compound & symmetry & method & remark & result \\
\hline
Al1 Ba1 H6 Na1 & F-43m & LDA (VWN) & - & hole conductivity effective mass (directional harmonic mean) 0.684 m_e \\
F4 Fr2 Zn1 & I4/mmm & DFT-r2SCAN & doubtful & hole conductivity effective mass (directional harmonic mean) 4.604 m_e \\
Al1 Hf1 O6 Ta1 & P4$_2$nm & DFT-PBEsol & - & hole conductivity effective mass (directional harmonic mean) 1.983 m_e; arithmetic mean of the Voigt and Reuss shear moduli 115.3 GPa; Hill-averaged Young's modulus 295.3 GPa; C11 296.4 GPa; C12 190.8 GPa \\
Al2 Na2 S1 Se2 Te1 & C2 & DFT-r2SCAN & - & hole conductivity effective mass (directional harmonic mean) 1.441 m_e \\
Al1 Bi1 F6 & R-3 & DFT-PBEsol & doubtful & hole conductivity effective mass (directional harmonic mean) 6.013 m_e \\
Au1 Cs5 O1 S1 Se1 & P4mm & DFT (LDA) & doubtful & hole conductivity effective mass (directional harmonic mean) 1.643 m_e \\
Al4 In1 N5 & I-4 & DFT (LDA) & doubtful & hole conductivity effective mass (directional harmonic mean) 0.627 m_e \\
O4 P1 Sb1 & Cmcm & PBEsol+D3 & doubtful & hole conductivity effective mass (directional harmonic mean) 0.605 m_e \\
CsLaSSe & R3m & DFT-PBEsol & - & hole conductivity effective mass (directional harmonic mean) 0.703 m_e; arithmetic mean of the Voigt and Reuss shear moduli 20.35 GPa; Hill-averaged Young's modulus 51.70 GPa; C11 68.04 GPa; C12 21.93 GPa \\
As2 Ba2 Ca2 O1 & I4/mmm & DFT-PBEsol & - & hole conductivity effective mass (directional harmonic mean) 0.197 m_e; arithmetic mean of the Voigt and Reuss shear moduli 32.89 GPa; Hill-averaged Young's modulus 80.88 GPa; C11 105.7 GPa; C12 32.77 GPa \\
Al2 Be1 Se2 Te2 & P1 & r2SCAN+rVV10 & - & hole conductivity effective mass (directional harmonic mean) 0.416 m_e; alloy formation enthalpy from the I-4 parent compounds BeAl$_2$Te$_4$ and BeAl$_2$Se$_4$ 18.89 meV atom⁻¹ \\
NaInTe2 & C2 & DFT-PBEsol & - & hole conductivity effective mass (directional harmonic mean) 0.288 m_e; arithmetic mean of the Voigt and Reuss shear moduli 11.06 GPa; Hill-averaged Young's modulus 28.90 GPa; Poisson's ratio ν$_H$ in the Hill approximation 0.306; aggregate compressional wave velocity V$_P$ 2.795 km/s \\
Ag3 Cs2 H5 & C2/m & optB86b-vdW & - & hole conductivity effective mass (directional harmonic mean) 1.237 m_e \\
As2 Ca1 O6 & C2/m & optPBE-vdW & - & hole conductivity effective mass (directional harmonic mean) 2.183 m_e; arithmetic mean of the Voigt and Reuss shear moduli 25.83 GPa; Hill-averaged Young's modulus 64.21 GPa; Poisson's ratio ν$_H$ in the Hill approximation 0.243; aggregate compressional wave velocity V$_P$ 4.647 km/s \\
Cd2 S3 Te1 Zn2 & Cm & r2SCAN+D4 & doubtful & hole conductivity effective mass (directional harmonic mean) 0.483 m_e \\
As2 Lu1 O8 Sc1 & I-4 & mBEEF & - & hole conductivity effective mass (directional harmonic mean) 1.824 m_e; alloy formation enthalpy from the I41/a parent compounds LuAsO$_4$ and ScAsO$_4$ 4.257 meV atom⁻¹ \\
Na2 O5 S2 & P2$_1$/m & DFT-r2SCAN & - & hole conductivity effective mass (directional harmonic mean) 9.231 m_e; ω$_{max}$(Γ) of the simulation cell 1203 cm^-1 \\
As3 Ca2 N8 P1 & P1 & DFT-r2SCAN & - & hole conductivity effective mass (directional harmonic mean) 1.422 m_e; ω$_{max}$(Γ) of the simulation cell 1046 cm^-1; alloy formation enthalpy from the Cc parent compounds CaP$_2$N$_4$ and CaAs$_2$N$_4$ 11.3 meV atom⁻¹ \\
Al4 As6 B1 Ga1 & Cm & r2SCAN+D3(BJ) & - & hole conductivity effective mass (directional harmonic mean) 0.248 m_e \\
In2SSe2 & Imm2 & DFT (LDA) & doubtful & hole conductivity effective mass (directional harmonic mean) 0.269 m_e \\
Cd1 Hg1 S1 Te3 Zn2 & Amm2 & rSCAN & - & hole conductivity effective mass (directional harmonic mean) 0.166 m_e \\
Mg5 Se1 Te4 & I-4m2 & PBEsol+D3(BJ) & - & hole conductivity effective mass (directional harmonic mean) 0.482 m_e; arithmetic mean of the Voigt and Reuss shear moduli 12.09 GPa; Hill-averaged Young's modulus 33.09 GPa; C11 62.17 GPa; C12 28.57 GPa \\
Hf1 In3 Ir3 Mg3 Zr2 & Imm2 & HLE17 & doubtful & hole conductivity effective mass (directional harmonic mean) 0.611 m_e \\
I1 O2 Pb1 Sb1 & P2$_1$/m & DFT-PBEsol & - & hole conductivity effective mass (directional harmonic mean) 1.141 m_e; arithmetic mean of the Voigt and Reuss shear moduli 9.69 GPa; Hill-averaged Young's modulus 26.54 GPa; Poisson's ratio ν$_H$ in the Hill approximation 0.369; aggregate compressional wave velocity V$_P$ 2.604 km/s; v$_t$ (polycrystal) 1.188 km/s \\